crystal & case & theory & remark & shortest Ni–C distance among the neighbors of Ni and of its initial site [Å] & Ni–C stretching force constant for the nearest C among the neighbors of Ni and of its initial site [eV/Å²] & Ni–Si distance for the 2 nearest Si atoms among the neighbors of Ni and of its initial site [Å] & Ni–Si stretching force constant for the 2 nearest Si atoms among the neighbors of Ni and of its initial site [eV/Å²] & 3rd shortest Ni–Si distance, counting neighbors of Ni and of its unrelaxed position [Å] & Ni–Si bond-stretching force constant (3rd closest Si atom among the neighbours of Ni and of its original site) [eV/Å²] \\
\hline
4H-carborundum & Ni-for-C substitution (Ni$_\text{C}$), 4H, Ni_C(k), q = +2, Ni atom relaxed off-site, akin to an Ni_i–vacancy complex & HSE06 hybrid DFT & from a small supercell, whose images affect the defect strongly & 2.11 & 4.5 & 2.11 & 10.8 & 2.13 & 9.6 \\